Simulation summary

Task: estimate the r2SCAN meta-GGA result for the (110) surface of Cs2KGaOS2 (P21/c).
Answer: E_surf 0.25 J m⁻²

Q: What does r2SCAN+rVV10 give for the (118) facet of Li5Te4I (I4/mmm, No. 139) (remark: perhaps lowered by a distortion)?
A: The E_surf is 0.09 J m⁻².

Task: estimate the r2SCAN meta-GGA result for the (012) facet of PtGa (Pnma, No. 62).
Answer: E_surf 1.28 J m⁻²

Q: What does r2SCAN meta-GGA give for the (110) surface of Ir4Si5 (P21/m)?
A: The E_surf is 1.64 J m⁻².

Task: estimate the r2SCAN+rVV10 result for the (103) facet of ZnSb2 (I-42d, No. 122).
Answer: E_surf 0.46 J m⁻²

Task: estimate the r2SCAN meta-GGA result for the (110) facet of Ni2Cu3Zn4Ga (P4/mmm, No. 123) (no spin).
Answer: E_surf 1.39 J m⁻²

Q: What does r2SCAN+rVV10 give for the (211) surface of Cs4GeTe4 (P-43n)?
A: The E_surf is 0.26 J m⁻².

Q: What does r2SCAN+rVV10 give for the (100) facet of V7SbO20 (P1, No. 1)?
A: The E_surf is 0.64 J m⁻².

Q: What does r2SCAN meta-GGA give for the (122) surface of Mo5Ir3 (Amm2)?
A: The E_surf is 2.72 J m⁻².

Task: estimate the r2SCAN meta-GGA result for the (111) facet of Mg11Cu2Sb8 (P-1, No. 2).
Answer: E_surf 0.43 J m⁻²

Q: What does r2SCAN+rVV10 give for the (01-11) facet of Mg2ScAsSe2 (P3m1, No. 156)?
A: The E_surf is 0.85 J m⁻².

Q: What does DFT (PBEsol) give for the (010) surface of Cs2Bi2V2WO12 (C2/c)?
A: The E_surf is 0.27 J m⁻².

Q: What does r2SCAN meta-GGA give for the (10-13) surface of FeCo2Si6 (P-3m1)?
A: The E_surf is 1.93 J m⁻².

Task: estimate the r2SCAN+U result for the (212) surface of CaMn4O5 (P-1).
Answer: E_surf 0.77 J m⁻²

Q: What does r2SCAN meta-GGA give for the (121) facet of BiScS3 (Pnma, No. 62)?
A: The E_surf is 0.60 J m⁻².

Task: estimate the r2SCAN+U result for the (001) facet of NaMn2FeO6 (C2/m, No. 12) (remark: may be polar).
Answer: E_surf 0.90 J m⁻²